Within r²SCAN, BiRuS (space group #14) is found to have a V/N of 20 Å3/atom.